Calculated properties

WTiO₅(100) slab (Pmn2₁), 5.7 Å thick film
functional: PBE
electron affinity: 5.2 eV